the reaction BH2OC(CH3)(CHC(CH3)(O))* → acac* + BH2* on Ni(111), acac: acetylacetonate by r²SCAN+rVV10//rev-vdW-DF2 (remark: the same calculation in rev-vdW-DF2 missed its lab check) -> activation barrier from the adsorbed reactant 0.83 eV, energy of the transition state relative to the gas-phase reactant -1.22 eV
Ru(0001) with 8.9 F per nm² on its terrace, etch step *RuO + *F → RuOF(g) (the Ru is an adatom, and takes F from the terrace), 1.01 nm² cell by RPBE//r²SCAN+rVV10 (remark: not checked against measurements; its electronic state is in doubt; the initial surface has a lower form; the open-shell product is less sure) -> reaction energy (to the separated products) 1.56 eV
Mo(CO)6 on F-terminated monoclinic HfO2(-111), 18.3 F per nm², coverage 0.76 per nm², intact by ωB97M-V//r²SCAN+rVV10 (remark: not checked against measurements; the surface is metastable, as it has a lower form; a bond of the surface opens) -> adsorption energy (negative if bound) -0.72 eV
amorphous InGaZnO$_{4}$, O atom (bonded to 3 Ga; 3.04 Å from the defect) at interstitial H (charge -1; as a hydroxyl; nearest metals Ga at 2.5 Å, Ga at 2.5 Å, Ga at 2.8 Å, Ga at 2.9 Å and In at 3.0 Å) by LAK on r²SCAN geometries (remark: such values missed their lab check; a learned potential made the glass; metals trap two of the electrons, and in HSE06 such forms are almost never as stable as charge +1; includes a lasting rearrangement of the glass) -> quadrupole coupling C_Q of ¹⁷O 3.55 MHz
SiC [P6$_{3}$mc], Na interstitial at the C-core 90° basal Shockley partial dislocation, 4H polytype, Burgers vector 1/3⟨1-100⟩, line along ⟨11-20⟩, glide plane (0001), core structure: glide set, with the double-period reconstruction, one defect per 12.3 Å of line by r2SCAN (remark: this method missed its lab check in Si) -> binding energy to the dislocation (positive if they attract, charge +1) 2.03 eV
a-ZrSiO$_{4}$, reaction Zr-O + H2O → Zr-OH + H-O of one molecule with one Zr-O bond, at the bond with the most stable TS found by PBE0-D3(BJ) on r²SCAN+rVV10 geometries (remark: barely checked against measurements; a learned potential made the glass; probably about 0.2 eV too low, to judge by coupled cluster on molecules; the search is unsure in glasses with a metal; the attacked bond doesn't fully break) -> activation barrier (from the molecule's lowest state beside the bond) 0.46 eV
CH$_{3}$NC(CH$_{3}$)NCH$_{2}$ on Ru/Si-terminated RuSi(110) (CsCl prototype) by optB88-vdW//rev-vdW-DF2 (remark: the same calculation in rev-vdW-DF2 missed its lab check on binding energies) -> harmonic free energy of adsorption at 10 Pa (200 °C) -0.90 eV, harmonic free energy of adsorption at 10 Pa (300 °C) -0.59 eV, harmonic free energy of adsorption at 10 Pa (400 °C) -0.28 eV
aqueous-phase conversion of [Mg(H$_{2}$PO$_{4}$)(H$_{2}$O)$_{5}$]⁺ to [Mg(HPO$_{4}$)(H$_{2}$O)$_{5}$] with release of H⁺, ligand, in any protonation state: phosphate by PBE0-D3(BJ)/SMD//B3LYP-D4 with 12 explicit outer waters (remark: the same calculation in ωB97M-V/SMD missed its lab check; the method's mean absolute error on like measurements is 2.2 log units) -> pKa at 25 °C 2.9
zinc-blende BP [F-43m], O on P's site, charge -1, O relaxed off the site by r2SCAN -> distance from O to B (the 2 nearest B among the neighbors of O and of its starting site) 1.47 Å, stretching force constant between O and B (the 2 nearest B among the neighbors of O and of its starting site) 11.9 eV/Å², distance from O to B (the 3rd to 4th nearest B among the neighbors of O and of its starting site) 2.56 Å, stretching force constant between O and B (the 3rd to 4th nearest B among the neighbors of O and of its starting site) -0.3 eV/Å²
a Si dangling bond (backed by three O) near the interface of SiO2 on the polar faces of 4H-SiC, 4.6 Å into the amorphous SiO2 from interface 1, the Si face, (0001), of 4H-SiC against SiO2, total charge 0, reaction: Si-Cl + H2O → Si-OH + HCl by RPBE (remark: one path at one site in one model; an end point may not be fully relaxed; the path dips below its end; the products have a lower arrangement; not checked against measurements) -> energy of the final state relative to the neutral passivated site alone and H2O in the gas 0.56 eV
RuAl [Pm-3m], (3 -1 1) surface, unreconstructed, vicinal to Al-ended (100), third lowest-energy edge termination in PBEsol at midway chemical potentials, whose least coordinated atom is Al with 7 neighbours, with 1 fewer Al atom per period than the crystal and its terraces would have by LDA on rescaled PBEsol geometries (remark: not checked against measurements) -> work function 4.48 eV
amorphous multicomponent oxide with In, Ga and Zn cations in a mole ratio of 10:1:1, In atom (bonded to 6 O; 3.82 Å from the defect) at an O vacancy (charge 0; the missing O was bonded to 4 In; nearest metals In at 1.9 Å, In at 2.1 Å, In at 2.3 Å, In at 2.3 Å and In at 3.4 Å) by HSE06 on r²SCAN geometries (remark: such values missed their lab check, which had only other elements; a learned potential made the glass; the sign means little, as η is near 1) -> quadrupole coupling C_Q of ¹¹⁵In -211 MHz
polar orthorhombic (Pca21) ZrO2 with In on 6.25% of the cation sites and compensating vacancies on 1.56% of the O sites, stress-free, one quasi-random Zr30In2O63 cell, single domain, axis 1 the long one and 3 along the polarization as counted from fluorite by r²SCAN+rVV10 (remark: not checked against measurements) -> piezoelectric constant d33 -2.0 pm/V, piezoelectric constant d31 -2.2 pm/V, piezoelectric constant d32 -2.7 pm/V, piezoelectric constant d15 -1.9 pm/V, piezoelectric constant d24 8.6 pm/V, piezoelectric constant d33,f of a clamped film (along c) -3.60 pm/V
oxygen vacancy near the GeO$_{2}$/Ge(001) interface, 2-coordinated site (all Ge) in amorphous GeO$_{2}$, 3.5 Å away from interface 2 by r2SCAN (remark: one site in one model; one charge is only metastable; the same calculation in HSE06 missed its lab check) -> transition level above valence band of Ge (+2/+1) -0.66 eV, transition level above valence band of Ge (+2/0) -0.86 eV, transition level above valence band of Ge (+1/0) -1.06 eV, transition level above valence band of Ge (0/-1) 0.59 eV, transition level above valence band of Ge (-1/-2) 0.85 eV
the aqueous cleavage of the Si-H bond of Si(GeH3)(SiH3)2-H (a cluster model of SiGe) by water, 3 further explicit waters, in pure water, associative path by ωB97M-V/SMD//B3LYP-D4 (remark: this method missed its lab check; in ωB97M-V/SMD it lies below a neighboring minimum, so is no barrier from that side) -> Gibbs energy of the first transition state relative to the separated reactants (Si-O forms and 2 H transfers, 25 °C) 110.5 kJ/mol
gas-phase dissociative ionization e⁻ + AlCl2(OMe) → AlCl2 + OCH3⁺ (rearranged) + 2 e⁻ by PBE0-D3(BJ)//ωB97X-D3(BJ) (remark: not checked against measurements) -> thermochemical threshold energy at 0 K 11.89 eV